Simulation summary

| compound | space group | theory | remark | highest phonon wavenumber at q = 0 (without LO–TO splitting) [cm-1] |
|---|---|---|---|---|
| hexagonal Hf2Co3Al | P63/mmc | DFT-PBEsol | without LO-TO splitting | 409 |
| orthorhombic IrIn2BiO8 | Cmmm | MACE-MPA-0 (machine-learned potential) | not the ground state; without LO-TO splitting | 641 |
| trigonal Hf10Ga6N | P-31m | DFT-PBEsol | without LO-TO splitting | 453 |
| tetragonal RbKMgH4 | I4mm | PET-MAD-S 1.6 (machine-learned potential) | without LO-TO splitting | 1083 |
| Mg2YIn3 | Cmmm | DFT-PBEsol | without LO-TO splitting | 221 |
| cubic TiPd2In | Fm-3m | PET-OMat-S (machine-learned potential) | without LO-TO splitting | 173 |
| GaAlSb2 | Pmn21 | PET-OMat-S (machine-learned potential) | without LO-TO splitting | 302 |
| trigonal SrPb2Te3 | P-3m1 | MACE-MPA-0 (machine-learned potential) | without LO-TO splitting | 150 |